cubic antiperovskite Na<sub>3</sub>TeH; HSE06 hybrid DFT; calculated energy band gap: 3.56 eV
MgGaAlSeSTe<sub>2</sub> [P1], +0.5% biaxial strain parallel to (010); DFT (PBEsol); E(ε) − E(0): 0.267 meV atom⁻¹; average in-plane stress (σ<sub>xx</sub> + σ<sub>yy</sub>)/2 (tensile > 0): 0.309 GPa
Mn<sub>2</sub>NiPt<sub>9</sub> [P-3m1], +2.4% biaxial strain parallel to (0001); PET-OMat-S (machine-learned potential); lowest optical-branch frequency at the BZ center (negative for an imaginary mode): 67.85 cm⁻¹
TiRuFeGe [F-43m]; WC (remark: without LO-TO splitting); top zone-centre optical mode: 268 cm⁻¹